{"formula": "Mo₇Ti", "sg": "P4/mmm, No. 123", "xc": "PBEsol", "remark": "without LO-TO splitting", "highest zone-center phonon frequency [cm⁻¹]": 299}
{"formula": "PbSe2", "sg": "I4/mcm", "case": "-0.75% biaxial strain in the (001) plane", "xc": "LDA", "remark": "without LO-TO splitting", "highest zone-center phonon frequency [cm⁻¹]": 260}
{"formula": "HfSn3Zr4P2", "sg": "Fmmm", "xc": "PBEsol", "remark": "without LO-TO splitting", "highest zone-center phonon frequency [cm⁻¹]": 510}
{"formula": "cubic inverse perovskite Ca₃GeO", "case": "+0.75% uniaxial deformation along [001]", "xc": "r2SCAN", "remark": "without LO-TO splitting", "highest zone-center phonon frequency [cm⁻¹]": 349}